DFT results

Crystal & Symmetry & System & Theory & Remark & Mean distance from C to 3 N neighbours (for the defect's C) [Å] \\
\hline
β-trisilicon tetranitride & P6_3/m & substitutional C impurity at the Si site (C_{Si}), charge -2, C1 symmetry & RPBE at r2SCAN's lattice & the defect has a further local mode, which wasn't calculated & 1.510 \\